Calculated properties

compound & system & method & remark & result \\
\hline
gas-phase protolysis Ti(CH3)2Cp2 + CH3OH → Ti(CH3O)(CH3)Cp2 + CH4 & - & r2SCAN-D4//ωB97X-D3(BJ) & the same calculation in ωB97M-V missed its lab check on activation energies & enthalpy barrier at 298 K with respect to the free reactants on the singlet potential energy surface 45.9 kJ mol⁻¹ \\
gas-phase protolysis Nb((CH3)3CN)(N(CH3)2)3 + N2H4 → Nb((CH3)3CN)(N(CH3)2)2(NH2NH) + HN(CH3)2 & - & PBE0-D3(BJ)//ωB97X-D3(BJ) & the same calculation in ωB97M-V missed its lab check on activation energies & enthalpy barrier at 298 K with respect to the free reactants on the singlet potential energy surface 6.1 kJ mol⁻¹ \\
Ru(CH2CHCH2)2(cod) + SiH4 → Ru(CH2CHCH2)(SiH3)(cod) + CH3CHCH2 (silylation, gas phase) & cod: 1,5-cyclooctadiene & ωB97M-V//ωB97X-D3(BJ) & not checked against measurements; part of the path wasn't followed, so the barrier may be higher & enthalpy barrier at 298 K with respect to the free reactants on the singlet potential energy surface 72.7 kJ mol⁻¹ \\
the gas-phase protolysis Sn(CH3)3Cl + HCl → Sn(CH3)2Cl2 + CH4 & - & ωB97M-V//ωB97X-D3(BJ) & this method missed its lab check on activation energies & enthalpy barrier at 298 K with respect to the free reactants on the singlet potential energy surface 82.5 kJ mol⁻¹ \\
Ti(CH3)Cl3 + CH3OH → Ti(CH3O)(CH3)Cl2 + HCl (gas-phase protonolysis) & - & PW6B95-D3(BJ)//ωB97X-D3(BJ) & the same calculation in ωB97M-V missed its lab check on activation energies & enthalpy barrier at 298 K with respect to the free reactants on the singlet potential energy surface 18.4 kJ mol⁻¹ \\
gas-phase ligand exchange between WHF5 and SiH4 to form WH2F4 and SiH3F & - & CCSD(T)//ωB97X-D3(BJ) & not checked against measurements; its basis overbinds saddles with such heavy atoms, so the barrier is probably too low & enthalpy barrier at 298 K with respect to the free reactants on the singlet potential energy surface 19.7 kJ mol⁻¹ \\
the gas-phase protolysis TiCpCl3 + HCl → TiCl4 + CpH & - & PBE0-D3(BJ)//ωB97X-D3(BJ) & the same calculation in ωB97M-V missed its lab check on activation energies & enthalpy barrier at 298 K with respect to the free reactants on the singlet potential energy surface 128.3 kJ mol⁻¹ \\
the gas-phase protolysis Sn(CH3)3(OH) + H2O → Sn(CH3)2(OH)2 + CH4 & - & CCSD(T)//ωB97X-D3(BJ) & the same calculation in ωB97M-V missed its lab check on activation energies; its basis overbinds saddles with such heavy atoms, so the barrier is probably too low & enthalpy barrier at 298 K with respect to the free reactants on the singlet potential energy surface 127.8 kJ mol⁻¹ \\
gas-phase oxygen transfer Rh(acac)(cod) + N2O → RhO(acac)(cod) + N2 & acac: acetylacetonate, cod: 1,5-cyclooctadiene & ωB97M-V//ωB97X-D3(BJ) & this method missed its lab check on activation energies; a far lower saddle may exist & activation enthalpy at 298 K relative to the separated reactants on the triplet surface 165.3 kJ mol⁻¹ \\
protonolysis reaction IrF6 + (CH3)2NNH2 → Ir(CH3N(CH3)NH)F5 + HF in the gas phase & - & PW6B95-D3(BJ)//ωB97X-D3(BJ) & the same calculation in ωB97M-V missed its lab check on activation energies; strong spin-orbit coupling is left out & doublet TS enthalpy relative to isolated reactants (T = 298 K) -7.1 kJ mol⁻¹ \\
insertion channel of the gas-phase SiF2 + Nb(CH3)3Cl2 reaction leading to Nb(SiF2CH3)(CH3)2Cl2 & - & ωB97M-V//ωB97X-D3(BJ) & this method missed its lab check on activation energies & enthalpy barrier at 298 K with respect to the free reactants on the singlet potential energy surface -6.4 kJ mol⁻¹ \\
the gas-phase protolysis MoClF5 + HCl → MoCl2F4 + HF & - & CCSD(T)//ωB97X-D3(BJ) & the same calculation in ωB97M-V missed its lab check on activation energies; its basis overbinds saddles with such heavy atoms, so the barrier is probably too low & enthalpy barrier at 298 K with respect to the free reactants on the singlet potential energy surface 91.4 kJ mol⁻¹ \\